Computed values

Q: What does DFT-PBEsol give for BaNa2SiS4 in I-42m?
A: The hole mass (harmonic mean over directions) is 1.234 m_e, the shear modulus (Hill average) is 10.07 GPa, the Young's modulus (Hill average) is 27.63 GPa, the elastic constant C11 is 71.34 GPa and the elastic constant C12 is 18.99 GPa.

Task: estimate the hybrid DFT (HSE06) result for Zn4Mg2Se4TeS in Cm (remark: doubtful).
Answer: hole mass (harmonic mean over directions) 0.517 m_e

Q: What does DFT (LDA) give for Sr2Ge in Fm-3m (remark: doubtful: the gap is so narrow that the bands may be inverted)?
A: The hole mass (harmonic mean over directions) is 0.465 m_e.

Q: What does DFT (LDA) give for InLiNa2Cl6 in R3 (remark: doubtful)?
A: The hole mass (harmonic mean over directions) is 1.849 m_e.

Experiment gives In0.4Ga0.6Sb (alloy, F-43m) a hole mass of 0.35 m_e (polycrystal, 300 K).
Task: estimate the mTASK result for ordered In0.4Ga0.6Sb in Imm2.
Answer: hole mass (harmonic mean over directions) 0.056 m_e

Task: estimate the DFT-PBEsol result for BaCsAs in P4/nmm.
Answer: hole mass (harmonic mean over directions) 0.918 m_e, shear modulus (Hill average) 5.19 GPa, Young's modulus (Hill average) 13.92 GPa, elastic constant C11 25.93 GPa and elastic constant C12 3.72 GPa

Q: What does TM give for Pb3MgS4 in C2/m?
A: The hole mass (harmonic mean over directions) is 0.250 m_e.

Q: What does r2SCAN+rVV10 give for AgZnAlTe3 in Cm (remark: doubtful)?
A: The hole mass (harmonic mean over directions) is 0.629 m_e.

Task: estimate the WC result for In2SrSe4 in I422.
Answer: hole mass (harmonic mean over directions) 0.661 m_e, shear modulus (Hill average) 18.12 GPa, Young's modulus (Hill average) 45.69 GPa, elastic constant C11 48.12 GPa and elastic constant C12 20.68 GPa

Q: What does mTASK give for InGaBP3 in P3m1?
A: The hole mass (harmonic mean over directions) is 0.270 m_e.

Q: What does GLLB-SC give for MgCaSrAsP in Cmc21?
A: The hole mass (harmonic mean over directions) is 0.455 m_e.

Task: estimate the DFT (r2SCAN) result for In2Se5 in I4/m.
Answer: hole mass (harmonic mean over directions) 0.702 m_e